Calculated properties

1. SnGe2Si5C4 (space group Pm): PBEsol (remark: doubtful: the cell and its end members may not have kept one structure) energy of mixing from Ge3Si5C4 and Sn3Si5C4 in the Pm structure 9.917 meV/atom